GGA-PBEsol run on monoclinic Mg6S4SeTe (Cm) (remark: doubtful) finished: reciprocal of the direction-averaged inverse hole effective mass = 0.530 m_0
r²SCAN run on orthorhombic ordered In0.5Ga0.5S0.5Se0.5 (Pmn21), +2% biaxial strain in the (001) plane, other dimensions held (remark: doubtful) finished: reciprocal of the direction-averaged inverse hole effective mass = 0.735 m_0
r2SCAN+D4 run on C6H5FN2 (P-1) (remark: doubtful) finished: reciprocal of the direction-averaged inverse hole effective mass = 4.409 m_0
r2SCAN+D3(BJ) run on tetragonal osmium oxide OsO4 (I-42m), at 1 GPa (remark: doubtful) finished: reciprocal of the direction-averaged inverse hole effective mass = 4.042 m_0